Calculated properties

Crystal  Case  Functional  Remark  Relative energy of the final state (zero = neutral passivated site alone + HF gas) [eV]
SiO2 on a Si(001) substrate (model #3)  Si dangling bond (backed by three Si, a centre of the Pb family) near the interface, 0.9 Å into the Si from interface 1, total charge 0, reaction: Si-H + HF → Si-F + H2  HISS  one path at one site in one model; the products have a lower arrangement; not checked against measurements  -0.53